Computed values

bare CoSi2(111) slab whose topmost trilayer is Si–Co–Si, C atom (bonded to H, 2 C and Co; one of 5 alike) of intact adsorbed CoCp(CO)2, coverage 0.91 per nm² | PBEsol ΔSCF on r2SCAN+rVV10 geometries (remark: its lab check passed, but had no case like this; partly dissociated, with a bond stretched by over 18%) | C 1s BE (vs. EF, one-point calibration to experiment) 284.71 eV
first transition state in the aqueous oxidation of the Ge-Ge bond of Ge(GeH3)2F-GeH3 (a cluster model of germanium) by H2O2, 3 further explicit waters, etchant at 1 mol/L, multistep oxidation; at this point: Ge-O forms and 2 H transfers | ωB97M-V/SMD//B3LYP-D4 | WBI of the Ge–Ge bond to the leaving group 0.96 | central Ge atomic charge (IAO) 0.50 e | IAO partial charge of the leaving germanium atom 0.27 e | forming-bond Ge–O Wiberg index 0.32
gaseous RhFCl2⁺, quartet, cation of: dichlorofluororhodium | B2GP-PLYP-D3(BJ)//ωB97X-D3(BJ) (remark: a ground state's spin is unsure) | Eel(doublet) − Eel(quartet) 0.33 eV
monolayer Ga2Se3 in the α-In2Se3 structure, at +4% biaxial strain, uniform polarization reversal at fixed lattice | DFT-PBEsol (remark: not checked against measurements) | switching barrier 39.53 meV per 5-atom cell